PBEsol gives orthorhombic barium calcium zinc oxide BaCa2ZnO4 (Cmmm) (remark: doubtful: the cell and its end members may not have kept one structure) an energy of mixing ΔE_mix (reference states: Ca3ZnO4 and Ba3ZnO4, both in space group Cmmm) of 42.16 meV/atom.
LAK predicts that hexagonal intermetallic AgCuAl2 (P63mc) (in the IrCuAl2 lattice) has a DOS near EF (about ±0.2 eV) of 0.182 states/eV per atom.
PBEsol predicts that tetragonal silver copper tantalum telluride Ag2CuTaTe4 (P-42m) has a compression modulus of 26 GPa.
PBEsol gives half-Heusler TiRhSb a compression modulus of 158 GPa.
HSE06 gives Sr2FeAuP2 (P-6m2) (remark: not the ground state; doubtful: the run may have ended in a false, metastable or unconverged electronic or spin state) a DOS near EF (about ±0.2 eV) of 0.271 states/eV per atom and a spin polarisation in the vicinity of the Fermi level of -0.81 %.
optB88-vdW predicts that monoclinic Y2B2O4SeS (Cm) has a theoretical min. direct gap of 2.901 eV.
r2SCAN predicts that Ni9InSb2 (P-3m1) has a volume of 13 Å^3/atom.
optB88-vdW predicts that hexagonal platinum germanide Pt2Ge (P-62m) (in the Ni2Ge lattice) has a DOS near EF (about ±0.2 eV) of 0.177 states/eV per atom.
PBEsol gives monoclinic La3Y3InGa2Ge3 (C2) (ε_biax = +1.5% in the (001) plane) a lowest q = 0 optical phonon frequency ν_opt (minus sign if imaginary) of 64.32 cm-1.
r²SCAN+rVV10 predicts that hexagonal Co2Si (dicobalt silicide) (P-62m) (in the Pd2Si lattice) has a DOS near EF (about ±0.2 eV) of 0.323 states/eV per atom, a spin polarisation in the vicinity of the Fermi level of -33.72 % and a largest on-site spin moment of 1.855 μB.
SevenNet-l3i5 (machine-learned potential) predicts that monoclinic intermetallic Zr4Cu3PdAl4 (P2/m) has a transverse elastic wave velocity in the polycrystal of 2.949 km/s and a Debye characteristic temperature from elastic data of 383.8 K.
PBEsol gives chalcostibite CuSbS2 (Pnma) (+3.6% uniaxial strain along [100]) a lowest q = 0 optical phonon frequency ν_opt (minus sign if imaginary) of 33.58 cm-1.